Computed values

compound	symmetry	functional	remark	result
monoclinic Tl6ICl5	C2/m, monoclinic	r2SCAN+rVV10 shifted to the HSE06 gap	-	direct absorption onset at α = 1 μm⁻¹ 2.90 eV; calculated optical absorption onset relative to Eg 0.13 eV; direct absorption onset at α = 10 μm⁻¹ 3.72 eV; direct optical absorption coefficient α at λ = 589 nm 0.00 per μm; theoretical maximum power conversion efficiency of a 0.5 μm thick solar cell from direct absorption 5.9 %
triclinic Zn6AuCu	P-1, triclinic	DFT (r2SCAN)	-	position of the reflectivity dip 570 nm; reflectance at the dip 64 %
tetragonal AlZn4Au3Sr2	P-4m2, tetragonal	DFT (r2SCAN)	-	calculated Eg (with SOC) 0.00 eV
RbBa2Os3O12	R-3m	DFT (r2SCAN)	-	molecular-field ordering temperature 85 K; θCW 85 K
orthorhombic Co2Ca2SiC	Immm, orthorhombic	DFT (r2SCAN)	-	principal EFG component Vzz at the Ca site 2.65 ×10²¹ V/m²; asymmetry parameter of the electric field gradient at Ca 0.91; absolute value of the nuclear quadrupole coupling constant of calcium 2.62 MHz; Ca NQR frequency ν_NQR (highest line) 0.511 MHz; principal EFG component Vzz at the Co site -5.45 ×10²¹ V/m²; asymmetry parameter of the electric field gradient at Co 0.62
cubic Ga12PtY4	Im-3m, cubic	DFT (r2SCAN)	-	formation energy per atom -0.67 eV atom⁻¹
monoclinic NdKP4O12	P2_1, monoclinic	hybrid DFT (HSE06)	4f levels left out	calculated lowest direct bandgap 7.42 eV
Li7(NH)3(NH2)	Pna21	DFT (r2SCAN)	-	mh* along a 1.5 m_e; b-axis hole mass mh,b 5.3 m_e; m*h,∥c 8.6 m_e